DFT results

F6InSr (Fm-3m)
functional: r2SCAN+D3(BJ)
calculated band-gap energy: 0.00 eV

AlAs4Ga3 (R3m), constrained to the Ga3AlP4 lattice
functional: r2SCAN
remark: without LO-TO splitting
highest-frequency Γ mode without LO–TO splitting: 425 cm⁻¹

AcLi2NaP2 (P-3m1), under biaxial strain of -3% in the (0001) plane
functional: PBEsol
average volume per atom: 18.9 Å3/atom

NbPd3Zn2 (P4/mmm)
functional: r2SCAN
intrinsic resistivity at 300 K: 15.2 μΩ cm

Cu2GeHgS2Te2 (C2)
functional: PBEsol
min. optical phonon freq. at Γ (imag. as negative): 39.53 cm⁻¹

Bi2Cs2MgSr (P-4m2)
functional: HSE06
remark: doubtful
hole effective mass (harmonic mean over directions): 0.729 m0

PbSnTi2Zr2 (I4mm)
functional: MACE-MPA-0 (machine-learned potential)
min. optical phonon freq. at Γ (imag. as negative): 71.51 cm⁻¹

LaO3Sb (R3m)
functional: r2SCAN
electron band mass: 0.77 m0